Computed values

[AM05] Rb3AuI2 (I4/mmm): volume = 49.6 Å³/atom
[MACE-MPA-0 (machine-learned potential)] ordered PbCdS0.5Se1.5 (Pm): energy of formation = -0.52 eV/atom
[SevenNet-l3i5 (machine-learned potential)] Ba2ZnO3 (Immm): lowest optical phonon at the zone centre (negative if imaginary) = 64.22 cm⁻¹
[PET-OMAD-S+D3(BJ) (machine-learned potential)] BeZn4S5 (I-4m2), ε_biax = +2.4% in the (001) plane: volume = 18.0 Å³/atom
[PET-OMat-S (machine-learned potential)] PbSn4SeTe4 (I4mm): energy of formation = -0.33 eV/atom
[RPA@r2SCAN] CsKS (F-43m): energy of formation = -1.26 eV/atom
[r2SCAN meta-GGA] RbKCd2As2 (P4mm): lattice constant a = 4.604 Å, lattice constant c = 8.126 Å, density = 4.813 g/cm³, mean distance to the nearest neighbour = 3.032 Å
[SevenNet-0 (machine-learned potential)] LaPt3Zn2 (P6/mmm): shear modulus (Hill average) = 36.32 GPa, Young's modulus (Hill average) = 101.0 GPa, elastic constant C11 = 209.0 GPa, elastic constant C12 = 134.4 GPa, elastic constant C13 = 117.1 GPa, elastic constant C33 = 225.0 GPa